Computed values

When the protolytic elimination of HBr from W(NH2)3Br2 + NH3 to form W(NH2)4Br in the gas phase is calculated with ωB97X-D3(BJ), the W-N distance (new bond in the first product) is 1.95 Å, the W-N Mayer bond order (new bond in the first product) is 1.20, the Hirshfeld charge on the W in the first product is 0.62 e, the H-Br distance (new bond in the second product) is 1.42 Å and the H-Br Mayer bond order (new bond in the second product) is 0.99. When the gas-phase ligand exchange WOCl4 + HN(CH3)2 → WO(N(CH3)2)Cl3 + HCl is calculated with ωB97X-D3(BJ), the W-N distance (new bond in the first product) is 1.89 Å, the W-N Mayer bond order (new bond in the first product) is 1.34, the Hirshfeld charge on the W in the first product is 0.68 e, the H-Cl distance (new bond in the second product) is 1.28 Å and the H-Cl Mayer bond order (new bond in the second product) is 0.99.